- Σ5 (11 7 0)/(13 1 0)[001] asymmetric tilt grain boundary in bcc Mo: r2SCAN nearest-neighbor Mo-Mo distance (shortest) 2.46 angstrom
- the (30-35) twin boundary in WC-type MoP: r2SCAN nearest-neighbor Mo-Mo distance (shortest) 2.83 angstrom, minimum Mo-P distance 2.36 angstrom, nearest-neighbor P-P distance (shortest) 2.29 angstrom